We ran DFT-PBEsol on TlGeBiI6 (#149) and found that its formation energy is -0.63 eV/atom.

When zincblende magnesium selenide (-3% equibiaxial strain in (001)) is calculated with DFT (LDA), the energy relative to the unstrained cell is 6.688 meV/atom and the mean in-plane stress, positive in tension is -1.471 GPa.